According to DFT (r2SCAN), beryllium arsenide (Ia3̄, #206) has an atomic volume of 14.9 Å³ per atom.

At the hybrid DFT (HSE06) level, cadmium selenide (I432, #211) shows a calculated band gap Eg of 1.50 eV. Experiment gives CdSe (P63mc) a band gap of 1.7 eV (300 K).

According to r2SCAN+DMFT at 600 K with a fixed double counting, paramagnetic, NbMnBe₂ (R3̄m, #166) (double counting: fixed, bands: r2scan, kelvin: 600) has a band gap of the paramagnetic state from DMFT of 0.0 eV and a largest single-axis instantaneous local moment from dynamical mean-field theory of 2.32 μ_B.

At the DFT (r2SCAN) level, Al₂IrO₅ (P3̄m1, #164) shows a volumetric mass density of 5.63 g cm⁻³, an energy above the convex hull of competing phases of 324 meV/atom, a cohesive energy per atom of 5.66 eV per atom and a DOS at EF of 0.16 per eV per atom.

According to r2SCAN+rVV10, KLiS (P4/nmm, #129) has a modulus of rigidity (G) of 19 GPa and a Young's modulus (Y) of 49 GPa.

At the r2SCAN+rVV10 level, TiSbTe₄ (P3, #143) shows a volumetric mass density of 6.11 g cm⁻³, an energy above the convex hull of competing phases of 26 meV/atom, a cohesive energy per atom of 3.40 eV per atom and a DOS at EF of 0.30 per eV per atom.

According to r2SCAN+rVV10, La₂ZnZrO₆ (P2₁/c, #14) has a volumetric mass density of 6.65 g cm⁻³ and a cohesive energy per atom of 6.69 eV per atom.

At the DFT (r2SCAN) level, CrRuP (Pnma, #62) shows a max. atomic moment of 3.01 μ_B, a μ0M of 0.00 T and a ferromagnetic stabilization energy relative to the lowest competing magnetic order of -265 meV per magnetic atom.

According to r2SCAN+DMFT at 600 K with J = 0.4 eV and a fixed double counting, V4MnCo3 (Im-3m) (j: 0.4, double counting: fixed, bands: r2scan, kelvin: 600) has a magnetic-ion contribution to the states at the poorer edge of the DMFT gap (0 if there is no gap or a wide band sets it) of 0.00 %.

At the DFT (r2SCAN) level, a (061)-oriented surface of CoPd (Cmcm, #63) shows a surface energy per unit area of 1.77 J m-2.

At the r2SCAN+U+rVV10 level, CuZn₉O₁₀ (P1, #1) shows an E_form of -1.57 eV per atom.

According to r2SCAN+rVV10, Sn₃O₅ (P2₁/c, #14) has an atomic volume of 13.7 Å³ per atom.

At the r2SCAN+U level, BaV₆O₁₆ (P1̄, #2) shows a volumetric mass density of 3.36 g cm⁻³.

According to DFT (r2SCAN), Ge2N (P1) has a volumetric mass density of 5.29 g cm⁻³, an energy above the convex hull of competing phases of 80 meV/atom and a cohesive energy per atom of 4.20 eV per atom.

At the DFT (r2SCAN) level, Zr₂IrSn (P1̄, #2) (nonmagnetic calculation) shows a volumetric mass density of 9.73 g cm⁻³, a cohesive energy per atom of 6.23 eV per atom and a DOS at EF of 0.48 per eV per atom.

At the r2SCAN+U+rVV10 level, Sn2VO5 (Cc) shows a calculated band gap Eg of 0.00 eV.

At the r2SCAN+rVV10 level, Mn₄Fe₃Sb₃ (P3̄m1, #164) shows a max. atomic moment of 3.92 μ_B, a μ0M of 1.50 T, an absolute value of the spin polarization at EF of 38 % and a ferromagnetic stabilization energy relative to the lowest competing magnetic order of 5 meV per magnetic atom.

At the DFT (r2SCAN) level, Li₂MnN₂ (Ibam, #72) shows a net magnetic moment μ of 0.00 μB/atom.

At the DFT (r2SCAN) level, NiIn₄C₂ (P3̄, #147) (nonmagnetic calculation) shows a volumetric mass density of 6.70 g cm⁻³, a cohesive energy per atom of 4.25 eV per atom and a DOS at EF of 0.314 per eV per atom.

According to hybrid DFT (HSE06), RuXeF₇ (P2₁/c, #14) has a calculated minimum direct band gap of 3.51 eV.

According to r2SCAN+U, CuFeSc₂O₆ (Ibca, #73) has a volumetric mass density of 4.58 g cm⁻³ and an energy above the convex hull of competing phases of 55 meV/atom.

According to DFT (r2SCAN), Cd2Sc2O5 (Pmn21) has a net magnetic moment μ of 0.00 μB/atom.

At the DFT (r2SCAN) level, Sc2CdGa (Fm-3m) shows a calculated band gap Eg of 0.00 eV.

According to DFT (r2SCAN), Nb8V3N12 (P-31m) has a volumetric mass density of 7.33 g cm⁻³, a cohesive energy per atom of 6.63 eV per atom and a DOS at EF of 0.268 per eV per atom.